First-principles data

Compound	Symmetry	System	Theory	Remark	Result
SeSiZr3	Cmcm, #63	-	r2SCAN	-	lowest optical phonon at the zone centre (negative if imaginary) 80.49 cm⁻¹
W5MoAl2	P-4m2	-	PBEsol	-	density of states within about 0.2 eV of the Fermi level 0.422 states/eV per atom; shear modulus (Hill average) 147.1 GPa; Young's modulus (Hill average) 371.8 GPa; elastic constant C11 527.2 GPa; elastic constant C12 127.9 GPa; elastic constant C13 135.7 GPa
Au2CuPt3	P-3m1, #164	-	r2SCAN	without LO-TO splitting	highest zone-center phonon frequency 240 cm⁻¹
BaBrTe	Immm, #71	-	PET-OMAD-S+D3(BJ) (machine-learned potential)	-	lowest optical phonon at the zone centre (negative if imaginary) 10.56 cm⁻¹
Mg2STe6Zn5	R3m, #160	-	r2SCAN	-	lowest optical phonon at the zone centre (negative if imaginary) 21.16 cm⁻¹
RbS3Ta	Amm2, #38	-	PBEsol	-	lattice constant a 4.760 Å; lattice constant b 6.897 Å; lattice constant c 7.007 Å; density 5.235 g/cm³; mean distance to the nearest neighbour 2.520 Å; mean distance from Ta to its 4 nearest neighbours 2.345 Å
AlCu	P6/mmm, #191	-	SevenNet-0 (machine-learned potential)	-	lowest optical phonon at the zone centre (negative if imaginary) -94.37 cm⁻¹
GaGe2Sb	I-42d, #122	-	optB88-vdW	doubtful: it includes the strain energy of another functional's geometry	formation energy 0.02 eV per atom
BiBr6CsMg	P312, #149	-	r2SCAN	without LO-TO splitting	highest zone-center phonon frequency 235 cm⁻¹
MgNi4Sc	F-43m, #216	-	HSE06	-	volume 13.1 Å³ per atom
zincblende GeSi	-	-	r2SCAN	-	lattice constant a 5.544 Å; density 3.926 g/cm³; mean distance to the nearest neighbour 2.401 Å; shortest distance from Ge to its first shell of neighbours 2.401 Å; longest distance from Ge to its first shell of neighbours 2.401 Å
Ta3B4	Immm	-	r2SCAN	-	resistivity at 300 K 9.6 μΩ cm
BaRhAl2	R-3m	-	PET-OMat-S (machine-learned potential)	-	bulk modulus 59 GPa
Hf2Mo3Ta	Cmm2, #35	-	r2SCAN	-	electron-phonon coupling constant λ 0.951; electrons' mean free path at 300 K 3.452 nm
Br4CaCl2Li2Mg	P1, #1	uniaxially strained by -1% along [010]	r2SCAN	-	lattice constant a 6.698 Å; lattice constant b 6.734 Å; lattice constant c 7.319 Å; density 3.156 g/cm³; mean distance to the nearest neighbour 2.551 Å; shortest distance from Ca to its first shell of neighbours 2.704 Å
AlGa4LuP6	P3m1, #156	-	PBEsol	-	hole mass (harmonic mean over directions) 0.318 m_e